Computed values

gaseous MoBr(CO)3, name: bromotricarbonylmolybdenum | ωB97X-D3(BJ) | largest C-Mo-C angle: 91 degrees